rev-vdW-DF2//r2SCAN+rVV10 predicts that the reaction O-AlMe2* + MeOH → O-AlMe(OMe)* + CH4 (co-reactant's ligand exchange; following O-H* + AlMe3 → O-AlMe2* + CH4; the grafted Al is bonded to one O and one OH of the surface) on SiO2(101) (α-cristobalite, 4.9 single silanols/nm²) (1.63 nm² cell) (remark: r2SCAN+rVV10 missed its lab check on barriers) has an activation barrier (from the adsorbed state) of 0.81 eV, a transition-state energy (relative to the separated reactants) of -0.17 eV and a reverse barrier (from the adsorbed products) of 1.12 eV.